{"formula": "tetragonal intermetallic YPd4Au2", "sg": "I4/mmm", "xc": "r²SCAN", "volume-normalised absorption cross-section of a small spherical particle in water over 400–700 nm [μm²/μm³]": 17, "volume-normalised absorption cross-section of a small spherical particle in water over 700–1350 nm [μm²/μm³]": 5.5}
{"formula": "C15 Ni2Sc", "xc": "r²SCAN", "volume-normalised absorption cross-section of a small spherical particle in water over 400–700 nm [μm²/μm³]": 17, "volume-normalised absorption cross-section of a small spherical particle in water over 700–1350 nm [μm²/μm³]": 3.3}
{"formula": "TaMn2B4", "sg": "Immm", "xc": "r²SCAN", "volume-normalised absorption cross-section of a small spherical particle in water over 400–700 nm [μm²/μm³]": 14, "volume-normalised absorption cross-section of a small spherical particle in water over 700–1350 nm [μm²/μm³]": 4.4}
{"formula": "hexagonal AlBiC2Zr4", "sg": "P-6m2", "xc": "r²SCAN", "volume-normalised absorption cross-section of a small spherical particle in water over 400–700 nm [μm²/μm³]": 17, "volume-normalised absorption cross-section of a small spherical particle in water over 700–1350 nm [μm²/μm³]": 5.8}
{"formula": "TiNbInC", "sg": "P-6m2", "xc": "r²SCAN", "volume-normalised absorption cross-section of a small spherical particle in water over 400–700 nm [μm²/μm³]": 12, "volume-normalised absorption cross-section of a small spherical particle in water over 700–1350 nm [μm²/μm³]": 5.0}
{"formula": "cubic intermetallic Nb6WSn", "sg": "Pm-3", "xc": "r²SCAN", "volume-normalised absorption cross-section of a small spherical particle in water over 400–700 nm [μm²/μm³]": 12, "volume-normalised absorption cross-section of a small spherical particle in water over 700–1350 nm [μm²/μm³]": 2.9}
{"formula": "triclinic FHSe", "sg": "P1", "xc": "r²SCAN+rVV10", "volume-normalised absorption cross-section of a small spherical particle in water over 400–700 nm [μm²/μm³]": 10, "volume-normalised absorption cross-section of a small spherical particle in water over 700–1350 nm [μm²/μm³]": 2.6}
{"formula": "tetragonal manganese tin oxide (MnSnO4)", "sg": "I-4m2", "xc": "r²SCAN+U", "volume-normalised absorption cross-section of a small spherical particle in water over 400–700 nm [μm²/μm³]": 7.2, "volume-normalised absorption cross-section of a small spherical particle in water over 700–1350 nm [μm²/μm³]": 4.5}
{"formula": "rhombohedral Ge3Sc8SiTe4", "sg": "R-3m", "xc": "r²SCAN", "volume-normalised absorption cross-section of a small spherical particle in water over 400–700 nm [μm²/μm³]": 14, "volume-normalised absorption cross-section of a small spherical particle in water over 700–1350 nm [μm²/μm³]": 4.6}
{"formula": "orthorhombic AuGeTe", "sg": "Pmn21", "xc": "r²SCAN+rVV10", "volume-normalised absorption cross-section of a small spherical particle in water over 400–700 nm [μm²/μm³]": 12, "volume-normalised absorption cross-section of a small spherical particle in water over 700–1350 nm [μm²/μm³]": 4.8}
{"formula": "monoclinic La6PtS3Se2", "sg": "C2/m", "xc": "r²SCAN+rVV10", "volume-normalised absorption cross-section of a small spherical particle in water over 400–700 nm [μm²/μm³]": 24, "volume-normalised absorption cross-section of a small spherical particle in water over 700–1350 nm [μm²/μm³]": 14}
{"formula": "BaAuZnGa2", "sg": "I-4m2", "xc": "r²SCAN", "volume-normalised absorption cross-section of a small spherical particle in water over 400–700 nm [μm²/μm³]": 21, "volume-normalised absorption cross-section of a small spherical particle in water over 700–1350 nm [μm²/μm³]": 6.2}